First-principles data

Formula & Case & Functional & Remark & Thermodynamic charge transition level ε(-1/-2) relative to the valence band maximum of monolayer WS$_{2}$ [eV] \\
\hline
F-decorated V_S near the interface between amorphous HfO$_{2}$ and monolayer WS$_{2}$ & 1.5 Å into the monolayer WS2 from interface 1 & HSE06+D3(BJ) & one site in one model; a metastable level; includes a wider rearrangement of the stack; its depth differs with its charge; this method missed its lab check & 1.77 \\